Simulation summary

a-Si₀.₆₃Al₀.₂₂B₀.₁Y₀.₀₅O₁.₂₇₅N₀.₃₆
functional: r2SCAN+rVV10
remark: a learned potential made the glass
density (d): 2.677 g/cm³
tensile modulus: 106 GPa
⟨CN_cation⟩: 4.00
average bond distance: 1.717 angstrom
per-atom formation energy: -2.53 eV/atom

a-Ag₅Te₁₃Se₈₂
functional: r2SCAN+rVV10
remark: a learned potential made the glass
density (d): 4.807 g/cm³
tensile modulus: 15.8 GPa
average atomic coordination: 2.28
average bond distance: 2.493 angstrom
per-atom formation energy: 0.0933 eV/atom

amorphous 89TiO₂·11SiO₂
functional: r2SCAN
remark: a learned potential made the glass
static dielectric constant: 26.3

Co₄₈Fe₂₄Ta₁₀B₁₈ amorphous alloy
functional: r2SCAN
remark: a learned potential made the glass
density (d): 9.501 g/cm³
average bond distance: 2.486 angstrom
per-atom formation energy: -0.0123 eV/atom

amorphous 37.9Bi₂O₃-62.1BaO (mol%)
functional: r2SCAN with HSE06's shift
remark: a learned potential made the glass
theoretical optical band gap Eg from the Tauc plot: 3.04 eV
refractive index at a wavelength of 633 nm: 2.139

amorphous 65.8HfO₂-21.5Ta₂O₅-12.8Lu₂O₃ (mol%)
functional: r2SCAN with HSE06's shift
remark: a learned potential made the glass
theoretical optical band gap Eg from the Tauc plot: 4.99 eV
refractive index at a wavelength of 633 nm: 2.067

amorphous Hf56Lu44 oxide
functional: r2SCAN
remark: a learned potential made the glass
static dielectric constant: 17.5

amorphous P9Se91
functional: r2SCAN+rVV10
remark: a learned potential made the glass
density (d): 4.100 g/cm³
tensile modulus: 13.3 GPa
average atomic coordination: 2.10
average bond distance: 2.339 angstrom
per-atom formation energy: 0.0777 eV/atom

a-Ge₇Sb₄₃Se₈S₄₂
functional: r2SCAN
remark: a learned potential made the glass
static dielectric constant: 20.4

a-As₁₀Te₁₀Se₈₀
functional: r2SCAN+rVV10
remark: a learned potential made the glass
density (d): 4.460 g/cm³
tensile modulus: 13.2 GPa
average atomic coordination: 2.12
average bond distance: 2.427 angstrom
per-atom formation energy: 0.0702 eV/atom

amorphous 76.5SiO₂-10.5La₂O₃-9.9B₂O₃-3.1Y₂O₃ (mol%)
functional: r2SCAN with HSE06's shift
remark: a learned potential made the glass
refractive index at a wavelength of 633 nm: 1.621

amorphous Ge25Se38Te37
functional: r2SCAN with HSE06's shift
remark: a learned potential made the glass
refractive index at a wavelength of 1550 nm: 3.153

a-Ge₅₀Si₈P₁₁S₃₁
functional: r2SCAN with HSE06's shift
remark: a learned potential made the glass
refractive index at a wavelength of 1550 nm: 3.802

amorphous Zn60Ge20W20 oxide
functional: r2SCAN+rVV10
remark: a learned potential made the glass
density (d): 5.717 g/cm³
tensile modulus: 67.3 GPa
⟨CN_cation⟩: 4.50
average bond distance: 1.914 angstrom
per-atom formation energy: -1.84 eV/atom

a-Ag₁₅Ge₂₂S₆₃
functional: r2SCAN
remark: a learned potential made the glass
static dielectric constant: 9.70

amorphous 77.3SiO₂-12.9B₂O₃-9.8K₂O (mol%)
functional: r2SCAN with HSE06's shift
remark: a learned potential made the glass
theoretical optical band gap Eg from the Tauc plot: 7.06 eV
refractive index at a wavelength of 633 nm: 1.466

amorphous 44.9La₂O₃-37.7TiO₂-17.4SrO (mol%)
functional: r2SCAN+rVV10
remark: a learned potential made the glass
density (d): 5.516 g/cm³
tensile modulus: 79.5 GPa
⟨CN_cation⟩: 6.31
average bond distance: 2.373 angstrom
per-atom formation energy: -3.58 eV/atom

a-Si₅₈N₄₂ (ρ = 2.717 g/cm³)
functional: r2SCAN
remark: a learned potential made the glass
static dielectric constant: 11.1

amorphous Ge23Te47S30
functional: r2SCAN with HSE06's shift
remark: a learned potential made the glass
refractive index at a wavelength of 1550 nm: 3.385

a-Si₀.₆₉Y₀.₁₇La₀.₁₄O₀.₈₂₈N₀.₆₇₈
functional: r2SCAN with HSE06's shift
remark: a learned potential made the glass
refractive index at a wavelength of 633 nm: 1.931

amorphous 50TiO₂-40PbO-10BaO (mol%)
functional: r2SCAN
remark: a learned potential made the glass
static dielectric constant: 24.3

a-Si₂₄B₅₇N₁₃H₆ (ρ = 2.046 g/cm³)
functional: r2SCAN+rVV10
remark: a learned potential made the glass
tensile modulus: 142 GPa
average atomic coordination: 4.68
average bond distance: 1.860 angstrom
per-atom formation energy: -0.0267 eV/atom
P: -2.0 GPa

amorphous Si74B26 oxide
functional: r2SCAN with HSE06's shift
remark: a learned potential made the glass
theoretical optical band gap Eg from the Tauc plot: 8.02 eV
refractive index at a wavelength of 633 nm: 1.467

amorphous B55C28N17 at 2.530 g/cm³
functional: r2SCAN
remark: a learned potential made the glass
static dielectric constant: 10.8